First-principles data

Y₃FeAg, (010)-oriented film, roughly 8 angstroms thick, using the ordered phase's crystallographic axes, outermost silver atoms replaced by gold / DFT (r2SCAN) / theoretical band gap: 0.00 eV
Au₂In₂SnBi(112̄0) slab (space group No. 160), 6.9 Å thick film / hybrid DFT (HSE06) / vacuum work function: 4.26 eV
Cr₃GeC (space group No. 63) / hybrid DFT (HSE06) / DOS within ~0.4 eV of E_F: 0.342 states/eV per atom / electron spin polarization in an energy window around E_F: -4.44 % / maximum local spin moment: 2.555 μB
BaH2Sn2O4 (space group P21/m), Pb substituting for Ba, 1 in 4 / mBJ / theoretical largest energy gap near the Fermi level: 2.485 eV / theoretical highest occupied to lowest unoccupied eigenvalue gap: 2.485 eV
Y₂CI₂ (space group No. 164), 2D sheet, 1-layer-thick film / rVV10 / cleavage energy: 0.34 J m⁻²
ordered Rb₂Se₀.₅Te₀.₅(112̄0) slab (space group No. 166), 5.8 Å thick film / DFT (r2SCAN) / surface energy: 0.20 J m⁻²
Y₂RhPd(110) slab (space group No. 225), 9.7 Å thick film / hybrid DFT (HSE06) / DOS within ~0.2 eV of E_F: 0.486 states/eV per atom
BeZnSe₂ (space group No. 8), neutral interstitial copper atom, vs. pure elements, 32 atoms/cell / r²SCAN+D4 (remark: doubtful: it includes the strain energy of another functional's geometry) / formation enthalpy: 3.36 eV
La2AsSb (space group P63/mmc), (11-20) surface, 6.6 Å film / WC / conduction band minimum below the vacuum level: 3.16 eV
B19′ TiPd / MS-PBEl (remark: doubtful: it includes the strain energy of another functional's geometry) / formation enthalpy: -0.62 eV atom⁻¹
ScHfP₂(101̄0) slab (space group No. 166), 6.4 Å thick film / DFT (r2SCAN) / DOS within ~0.2 eV of E_F: 0.632 states/eV per atom
LiSrCrF6 (space group P312), neutral Cr interstitial, 27-atom cell / hybrid DFT (HSE06) (remark: doubtful) / theoretical largest energy gap near the Fermi level: 1.297 eV